Simulation summary

[AM05] L12 Zr3Al (remark: doubtful): average Fermi velocity = 3.409 10⁵ m/s
[PBE+SOC] CsCl-type MgRh in Pm-3m: average Fermi velocity = 5.693 10⁵ m/s
[r2SCAN meta-GGA] WMoN2 in P3m1, +2% biaxial strain in the (10-10) plane, other dimensions held (remark: doubtful): average Fermi velocity = 3.448 10⁵ m/s
[r2SCAN meta-GGA] AgInOSe in P3m1 (remark: doubtful): average Fermi velocity = 2.932 10⁵ m/s
[r2SCAN meta-GGA] RuCu2 in Fm-3m, no. 225, on the lattice of CoCu2: average Fermi velocity = 2.923 10⁵ m/s, highest spin magnetic moment among all atomic sites = 1.511 μ_B
[r2SCAN meta-GGA] HfN (hafnium(III) nitride) in P63/mmc, no. 194 (remark: doubtful): average Fermi velocity = 6.934 10⁵ m/s
[DFT (PBE)] CoTi in Pm-3m, no. 221, on the lattice of CoFe: average Fermi velocity = 3.563 10⁵ m/s
[DFT (PBEsol)] PdFeGaAl in P4mm, no. 99: average Fermi velocity = 5.270 10⁵ m/s